DFT results

compound	case	functional	remark	longest O-C bond length within the adsorbate [Å]	longest C-C bond length within the adsorbate [Å]	longest C-F bond length within the adsorbate [Å]
Cu(hfac)2 adsorbed on Al-terminated θ-CuAl2(001) precovered with 10.9 H per nm²	1.83 nm² cell, hfac: hexafluoroacetylacetonate	rev-vdW-DF2	the surface itself rearranges; the layer rearranges into a higher form than its reference, and a lower one may exist; it may split as it lands	1.50	1.52	1.42